Computed values

formula; space group; case; functional; remark; result
clean Cu(111) single-crystal surface; -; ordered monolayer of the phosphonic acid C12H11O3P (R-PO(OH)2 → RPO3H* + ½ H2, R = biphenyl-4-yl), 4.55 molecules per square nanometre, with 2 in the computational cell; rev-vdW-DF2; -; "average number of bonds to the surface 3 per molecule; mean O_ads–Cu_surf bond length 2.20 Å"
the third transition state in the aqueous cleavage of the Ge-Si bond of Ge(OSiH3)3-SiH3 (a cluster model of SiGe under its native oxide) by HF2⁻; -; "3 further explicit waters, etchant at 1 mol/L, associative path; at this point: Ge-Si breaks and H transfer"; ωB97M-V/SMD//B3LYP-D4; -; "Wiberg bond index of the Ge–Si bond to the leaving group 0.19; IAO-derived charge of the germanium center 1.71 e; IAO charge q(Si) of the leaving atom -0.14 e"
MeSH adsorbed on Mo(110), with half a layer of O in threefold hollows (2×1); -; coverage 0.89 per nm², reacted: split into CH3S (on Mo) and H (on Mo), 1 S-H bond opened; rev-vdW-DF2; "not checked against measurements; other products may be lower"; ΔE_ads, reactive, from the gas phase (exothermic < 0) -2.10 eV
wurtzite ZnO with 66.7% Mg on the cation sublattice; -; (0001) layer biaxially strained by +1%, one Mg32Zn16O48 quasirandom cell, no configurational averaging; r²SCAN+rVV10; the same calculation in HSE06 missed its lab check; calculated VBM–CBM gap (counting any defect levels) 2.88 eV
gaseous V(OMe)2⁻; -; triplet, anion of: dimethoxovanadium; ωB97M-V//ωB97X-D3(BJ); -; electronic energy of the S = 2 state relative to the S = 1 state 0.53 eV
gallium(III) oxide; C2/m; slip along [010] on the (100) plane, glide-plane interlayer distance 1.82 Å, b the shortest and a the longest cell axis; LDA on r²SCAN geometries; not checked against measurements; unstable stacking fault energy γ_usf with relaxation only normal to the slip plane 1545 mJ/m²
an isolated pair of neutral Nb and Tl atoms; -; lowest electronic state found, spin-unrestricted; scalar-relativistic r²SCAN; -; "total spin squared ⟨S²⟩ at an interatomic distance of 0.35 Å 0.48; total spin squared ⟨S²⟩ at an interatomic distance of 0.4 Å 2.01; total spin squared ⟨S²⟩ at an interatomic distance of 0.45 Å 2.83; total spin squared ⟨S²⟩ at an interatomic distance of 0.5 Å 2.24; total spin squared ⟨S²⟩ at an interatomic distance of 0.6 Å 2.01; total spin squared ⟨S²⟩ at an interatomic distance of 0.7 Å 2.01"
Ir(111) surface with a 1/4 ML (2×2) oxygen overlayer in fcc hollow sites; -; "C atom (in C10H9Ru; bonded to H, 2 C and Ru; one of 9 alike) of the adsorbed product of the step RuCp2 → C10H9Ru* + H* (RuCp2 dissociates at a C-H bond of a ring), surface coverage 0.98 nm⁻²"; r²SCAN on r²SCAN+rVV10 geometries; the product may have lower forms; "Bader charge on C in the ground state -0.15 e; Bader charge on C in the core-hole state, including the charge of the hole -1.22 e; extra electrons in the adsorbate's Bader volumes with the core hole relative to the ground state (overestimate of charge transfer) 0.60; initial-state C 1s CLS range over like atoms (max − min) 0.56 eV"
pristine rutile TiO2(110) after adsorption of 2.6 HBr/nm²; -; simulation cell with a 1.15 nm² cross-section parallel to the surface; rev-vdW-DF2//r²SCAN+rVV10; sensitive to the slab's thickness; E_vac(modified) − E_vac(unmodified), each relative to the potential deep in the slab 0.38 eV
amorphous InGaZnO4 cooled from the melt at 270 K/ps; -; "Ga atom (neighbours O at 1.83, 1.85, 1.87 and 1.93 Å; nearest metal Zn at 3.19 Å; 2.29 Å from the defect) at interstitial H (charge 0; as H on metal; nearest metals Zn at 1.8 Å, Ga at 2.3 Å, Zn at 2.4 Å, Ga at 2.5 Å and Ga at 3.3 Å)"; LAK on r²SCAN geometries; "a learned potential made the glass; the structure isn't a minimum in HSE06; the isotropic part lacks core polarization; this form is never the stable one in HSE06"; "a_iso for ⁶⁹Ga -61.0 MHz; principal ⁶⁹Ga hyperfine coupling constant of smallest magnitude -58.8 MHz; principal ⁶⁹Ga hyperfine coupling constant of intermediate magnitude -60.8 MHz; ⁶⁹Ga HFC tensor principal value of greatest magnitude -63.3 MHz"
formation of RuF4 and SiCl3F from RuF5 and SiCl3 via gas-phase abstraction; -; -; collision theory for hard spheres 5 Å across; "not checked against measurements; no saddle was found, and the real rate may be far lower"; "upper limit to log₁₀ k at 100 °C (high-pressure limit, k in cm³ molecule⁻¹ s⁻¹) -9.6; upper limit to log₁₀ k at 200 °C (high-pressure limit, k in cm³ molecule⁻¹ s⁻¹) -9.6; upper limit to log₁₀ k at 300 °C (high-pressure limit, k in cm³ molecule⁻¹ s⁻¹) -9.5; upper limit to log₁₀ k at 400 °C (high-pressure limit, k in cm³ molecule⁻¹ s⁻¹) -9.5"
4H-SiC; P63mc; N on C's site next to S on C's site, 4H polytype, charge +1, Cs symmetry; HSE06 at r²SCAN's lattice; -; average N–Si bond length (3 bonds of the defect N, 96-site supercell, single k-point) 1.846 Å
the reaction CH3OH* + F* → CH3O* + HF* on Ru(0001); -; -; r²SCAN+rVV10//rev-vdW-DF2; "the same calculation in rev-vdW-DF2 missed its lab check; a lower minimum lies just before the saddle"; barrier height from the separately adsorbed reactants 0.25 eV
silicon; -; Ga–vacancy pair (Ga_Si–V_Si), charge 0, spin 1/2, about Cs symmetry, nucleus: Si with 4 Si at 2.35 to 2.36 Å, 3.83 Å from the atom with the most spin, mean of 2 alike; r²SCAN on HSE06 geometries; the isotropic part lacks core polarization; "isotropic hyperfine constant a(²⁹Si) -30.0 MHz; anisotropic part b of the silicon-29 hyperfine interaction (where A∥ = a + 2b) -4.77 MHz"
rock salt AlN with Zn on 12.5% of the cation sites and compensating vacancies on 4.17% of the N sites; -; stress-free, one quasi-random Al42Zn6N46 cell; DFT (PBEsol); the same calculation in r2SCAN+rVV10 missed its lab check; energy referenced to the wurtzite polymorph 250.0 meV per formula unit
SiCl adsorbed on Si-terminated CoSi2(111) precovered with 16.1 Si per nm²; -; 1.12 nm² cell; r²SCAN+rVV10//rev-vdW-DF2; the same calculation in rev-vdW-DF2 missed its lab check on clean surfaces; "formation energy relative to SiH4(g), HCl(g) and H2(g) -1.00 eV; adsorption energy difference from the bare surface (positive if weaker) 0.79 eV"
amorphous phase of In-Ga-Zn-O with 5:1:6 cation stoichiometry; -; "O atom (bonded to 4 In; 2.62 Å from the defect) at an O vacancy (charge 0; the missing O was bonded to 4 In; nearest metals In at 1.5 Å, In at 2.1 Å, In at 2.2 Å, In at 2.6 Å and Zn at 3.7 Å)"; LAK on r²SCAN geometries; "such values missed their lab check; a learned potential made the glass"; electric quadrupole coupling constant C_Q of the O-17 nucleus 2.65 MHz
methylated amorphous SiO2 (a model of SiOCH), with 2.8 Si-CH3 and 1.4 OH per nm²; -; "reaction O-H* + Ru(tmm)(CO)3 → O-Ru(CO)3(tmm·H)* (Ru(tmm)(CO)3 = tricarbonyl(trimethylenemethane)ruthenium) at a full inhibitor layer of octylphosphonic acid (bound by OctPO3H2 + OH* → PC8H18O3* + H2O; 0.7 per nm²), 1.45 nm² cell"; r²SCAN+rVV10; "not checked against measurements; one patch of a glass that a learned potential made; the slab may have a lower form"; "transition-state energy referenced to the reactants at infinite separation 1.88 eV; energy barrier with respect to the adsorbed state 2.52 eV; ΔE_TS, inhibited minus uninhibited surface, each at its best site 1.42 eV; reaction energy before product desorption, relative to the separated reactants 0.91 eV"
gaseous GaF2(OH)⁺; -; doublet, cation of: difluoro(hydroxo)gallium; ωB97X-D3(BJ); -; "Ga Hirshfeld charge 1.02 e; partial charge per F atom (Hirshfeld) -0.19 e; Hirshfeld partial charge of the OH fragment 0.36 e; Hirshfeld ρ_s(Ga) 0.02; unpaired spin population on each fluorine from Hirshfeld analysis 0.01; Hirshfeld N_α − N_β for the hydroxo ligand 0.97"
HBr adsorbed on bare W(110); -; coverage 0.88 per nm², intact; r²SCAN+rVV10; at best metastable, as a reacted form is lower in r2SCAN+rVV10; "closest bonding distance of adsorbate Br to surface W 2.74 Å; largest change in d(Br–H) from the free to the adsorbed molecule 0.064 Å"
amorphous phase of In-Ga-Zn-O with 1:1:2 cation stoichiometry; -; "O atom (bonded to 1 In, 1 Ga and 1 Zn; 3.41 Å from the defect) at an O vacancy (charge +2; the missing O was bonded to 2 In and 2 Zn; nearest metals In at 2.0 Å, Zn at 2.4 Å, In at 2.5 Å, Zn at 3.2 Å and Zn at 3.3 Å)"; r2SCAN meta-GGA; "such values missed their lab check; a learned potential made the glass; includes a lasting rearrangement of the glass"; "electric quadrupole coupling constant C_Q of the O-17 nucleus 5.68 MHz; EFG asymmetry parameter η 0.46"
Al; Fm-3m; in tension along [100], other stresses relaxed; r2SCAN meta-GGA; "this method missed its lab check; in r2SCAN an instability sets in before the peak"; "ideal strength in tension (first peak of the true stress vs. strain curve) 15.3 GPa; ideal strength normalized by Young's modulus 0.153"
(Mg, V) co-doped layered hexagonal AlN with 4.17% Mg and 2.08% V on the cation sites, layers held flat; -; no applied stress, one SQS realization with cell contents Al45Mg2VN48; r²SCAN+rVV10; -; "effective coordination number around Al 4.7; mean Al bond length 1.946 Å; effective coordination number around Mg 4.9; mean Mg bond length 2.063 Å; effective coordination number around V 4.4; mean V bond length 1.881 Å"
a-InZnO (In:Zn = 2:1); -; "O vacancy holding one H (charge -1; with two electrons trapped on metals)"; r2SCAN meta-GGA; "not checked against measurements; a learned potential made the glass; without the cell's charged background, about 0.2 eV higher per unit of positive charge; with the core hole its sign may differ; most sites may ionize in a larger cell; some sites aren't minima in HSE06; most sites include a lasting rearrangement of the glass; most sites are probably less stable than at charge +1"; "initial-state O 1s binding energy shift (averaged over O atoms within 4 Å of the defect, relative to the same atoms in the defect-free structure, mean of 4 sites) 0.05 eV; initial-state O 1s ⟨E_B(with defect) − E_B(without defect)⟩ over the same O atoms within 4 Å of the defect (minimum of 4 sites) 0.01 eV; maximum over 4 defect sites of the mean initial-state O 1s core-level binding-energy shift of O atoms within 4 Å of the defect, relative to the same atoms without the defect 0.08 eV"
α-Al2O3; R-3c; As on Al's site, in its lowest form at each charge; DD-r²SCAN; not checked against measurements; "P_min (q = 0), lowest principal value of the elastic dipole tensor P_ij (P > 0 for expansion) 11.3 eV; second-largest principal component of the elastic dipole tensor for charge state 0 (positive if the defect expands the lattice) 18.1 eV; P_1 in the 0 charge state (elastic dipole principal values ordered P_1 ≥ P_2 ≥ P_3, positive for dilatation of the crystal) 18.1 eV"
adsorbed NH3 on Rh(111) with preadsorbed CH2CHCH2 at 3.0 per nm²; -; 1.01 nm² of surface per periodic cell; RPBE//rev-vdW-DF2; the same calculation in rev-vdW-DF2 missed its lab check on clean surfaces; "adsorption energy (negative values indicate binding) -0.04 eV; adsorption energy difference from the bare surface (positive if weaker) 0.55 eV"
interstitial H in amorphous In-Ga-Zn oxide (In:Ga:Zn = 10:1:1); -; -; HSE06 (relaxed in HSE06); "a learned potential made the glass; not checked against measurements; some of its traps are shallow in r2SCAN, and may ionise in a larger cell"; s.d. over sites of ΔE(hydride → OH next to two trapped electrons) for q = -1 0.35 eV
bare cubic TaN(100), distorted; -; "reaction BuPO3H2 → O2P(OH)Bu* + H* (by O-H scission, on the surface's metal atoms; BuPO3H2 = butylphosphonic acid), 1.54 nm² cell, gas at 10 Pa"; transition-state theory on optB88-vdW//r²SCAN+rVV10; "r2SCAN+rVV10 missed its lab check on sticking probabilities; a structure isn't fully relaxed; its electronic state is in doubt; the adsorbed molecule has all but reacted; the ideal slab's distortion is peculiar to this cell; with estimated vibrations"; log10[k(250 °C)/s⁻¹] for the adsorbed precursor state reacting 6.5
gas-phase dissociation BMe2(OCH2CF3)⁺ → BMe2⁺ + OCH2CF3; -; -; ωB97M-V//ωB97X-D3(BJ); not checked against measurements; D(0 K) 1.88 eV
the reaction Ti(N(CH3)2)2(NH3)Cl2* → Ti(N(CH3)2)2Cl2* + NH3* on N/Ti-terminated TiN(100); -; -; harmonic transition-state theory on RPBE//rev-vdW-DF2; -; "decadic logarithm of the forward rate coefficient in s⁻¹ at 200 °C 3.3; decadic logarithm of the forward rate coefficient in s⁻¹ at 300 °C 5.1; decadic logarithm of the forward rate coefficient in s⁻¹ at 400 °C 6.4; lg(k_rev/s⁻¹) at 300 °C, site-normalised, unit coverages 5.9"
hydrogenated amorphous silicon, with 10% H (modelled as H12Si108); -; one NH3 molecule; r²SCAN on r²SCAN+rVV10 geometries; "not checked against measurements; a learned potential made the glass; for the intact gas, which may also react with the glass; in some cells the gas only turns or shifts at the saddle, or the barrier is only a lower bound for its path, or a lower path may be missing, or the top is approximate, as no saddle converged, or what the saddle joins is unconfirmed, or another electronic state may be lower, or counted from a lower form of the glass"; diffusion energy barrier ΔE_diff (top of the easiest pathway through the glass, with the lowest-energy site as zero), median value for 5 cells 3.90 eV
gaseous WCpH; -; name: (cyclopentadienyl)hydridotungsten; ωB97M-V without VV10//ωB97X-D3(BJ); not checked against measurements; isotropic static electronic polarizability 14.5 Å3